Computed values

Crystal  System  Method  Remark  Net number of unpaired spins (0.5 Å apart)
pair of neutral O and Ge atoms in vacuum  lowest electronic state found, spin-unrestricted  scalar-relativistic MP2  unlike r2SCAN's  0.00